Computed values

| Crystal | Symmetry | System | Theory | Remark | Result |
|---|---|---|---|---|---|
| W3Al8 | C2/m | - | r²SCAN | - | theoretical band gap 0.00 eV |
| RuAsP | P2/m | bands: hse06, direction: fastest, kelvin: 300, field: 100, length: 50, screening: 0.0055 | ensemble Monte Carlo (on r2SCAN's valleys corrected by HSE06, with an input set by hand) | with an input chosen by hand | electron mobility along the field by Monte Carlo 670 cm²/(V s) |
| L21 Fe2MnGe | - | - | r²SCAN | - | energy of formation 0.01 eV/atom |
| PbY2O2 | I4/mmm | - | r2SCAN+rVV10 | - | net moment 0.00 μB/atom |
| scheelite-type NaNdW2O8 | I-4, tetragonal | - | r²SCAN | - | bulk modulus 78 GPa |
| NaBaY(BO3)2 | R-3 | - | r²SCAN | - | theoretical band gap 4.59 eV |
| MnCoAl2 | I4/mmm, tetragonal | - | r²SCAN | - | volume 12.5 Å³/atom |
| Dy2VO5 | Pnma, orthorhombic | gap: own, wavelength: 589, thickness: 50 | r2SCAN+U with independent particles and r2SCAN+U's gap, where absorption reaches 1 per μm | by direct transitions alone, 0.07 eV above the indirect gap | photon energy at which absorption reaches 1 per μm 1.81 eV |
| Ni3As2 | Ibam, orthorhombic | - | anisotropic Eliashberg theory in r2SCAN | - | superconducting temperature by anisotropic Eliashberg theory in r2SCAN, with any correction for spin-orbit coupling 0.2 K |
| Ca2InN | Cmcm, orthorhombic | - | PBEsol | - | phonon-limited resistivity at 300 K along the best direction 51.13 μΩ cm; ratio of the highest to the lowest resistivity by direction 42.90; phonon-limited resistivity at 77 K by Ziman's formula 18.39 μΩ cm; rise of the phonon-limited resistivity with temperature at 300 K 0.346 % per K; Drude lifetime of the electrons at 300 K 7.0 fs; plasma energy in PBEsol 2.90 eV |
| TiWTc | Cmcm, orthorhombic | (021) slab | r²SCAN | - | surface energy 3.39 J/m2 |
| CdAl4As4S | R3m, rhombohedral | - | Meep, on r2SCAN with the gap of HSE06 | - | wire grid's extinction ratio at 193 nm 22.9 dB; wire grid's transmittance at 193 nm 34 % |